Computed values

Crystal	Symmetry	Functional	Result
PdCs3O2	Pnnm	r2SCAN+rVV10	total magnetic moment per atom 0.00 μB per atom
ZnAgKCl4	P21/m	r2SCAN+rVV10	shortest Zn–Cl distance 2.23 Å; shortest Ag–Cl distance 2.60 Å; shortest K–Cl distance 3.05 Å